{"compound": "a-InGaZnO₄ model prepared by cooling at 3 K/ps", "system": "Ga atom (bonded to 4 O; 3.23 Å from the defect) at interstitial H (charge +1; as a hydroxyl; nearest metals Zn at 2.6 Å, Ga at 2.6 Å, Zn at 2.7 Å, In at 2.8 Å and In at 3.2 Å)", "method": "HSE06 on r2SCAN geometries", "remark": "such values missed their lab check; a learned potential made the glass; includes a lasting rearrangement of the glass", "quadrupole coupling C_Q of ⁷¹Ga [MHz]": 21.3}